First-principles data

Formula, Symmetry, Functional, Elastic stiffness C11 [GPa], Elastic stiffness C12 [GPa], Elastic stiffness C13 [GPa], Elastic stiffness C33 [GPa], Elastic stiffness C44 [GPa], Elastic stiffness C66 [GPa]
ZnSrCl4, "I4_1/a, No. 88", r2SCAN+rVV10, 65.5, 31.7, 28.2, 57.2, 15.3, 17.8